Mn3Pd12Sn intermetallic [P4/mmm, No. 123]
functional: r2SCAN
Mn spin moment magnitude (with SOC): 4.18 μB
net spin moment μ_S from a spin-orbit calculation: 14.43 μB per formula unit

La2IrSi3 (lanthanum iridium silicide) [P6/mmm, No. 191]
functional: r2SCAN
average Bader volume of La: 21.7 Å³
average Bader volume of Ir: 27.0 Å³
average Bader volume of Si: 20.0 Å³